{"compound": "CaPd5Ge2", "space_group": "Immm", "system": "(103) surface", "method": "RPBE", "H adsorption energy (RPBE) [eV]": -0.31}
{"compound": "D019 Co3Pt", "space_group": "P63/mmc", "system": "(0001) surface", "method": "RPBE", "H adsorption energy (RPBE) [eV]": -0.40, "S adsorption energy (RPBE) [eV]": -1.539, "RPBE adsorption energy of H relative to that of S [eV]": 1.14}
{"compound": "Eu3InO", "space_group": "Pm-3m", "system": "(100) surface", "method": "RPBE", "H adsorption energy (RPBE) [eV]": -0.63, "ΔE_ads(NH) at the RPBE level [eV]": -1.02, "ΔE_H* − ΔE_NH* from RPBE [eV]": 0.39}
{"compound": "Li2SrMg10", "space_group": "Fmmm, No. 69", "method": "RPBE", "H adsorption energy (RPBE) [eV]": -0.26}
{"compound": "MnCu4(121)", "space_group": "I4/m, No. 87", "system": "slab: large", "method": "RPBE", "H adsorption energy (RPBE) [eV]": -0.29, "N adsorption energy (RPBE) [eV]": 1.07, "RPBE adsorption energy of H relative to that of N [eV]": -1.354}
{"compound": "Mg2Pt5Ge(201)", "space_group": "Pbam, No. 55", "method": "RPBE", "H adsorption energy (RPBE) [eV]": -0.54, "ΔE_ads(OH) at the RPBE level [eV]": -0.04, "ΔE_H* − ΔE_OH* from RPBE [eV]": -0.49}
{"compound": "Ti2AlC MAX phase(0001)", "space_group": "P63/mmc, No. 194", "method": "RPBE", "H adsorption energy (RPBE) [eV]": -1.27}
{"compound": "anti-CdI2-type Ta2C(01-11)", "system": "slab: large", "method": "RPBE", "H adsorption energy (RPBE) [eV]": -1.238}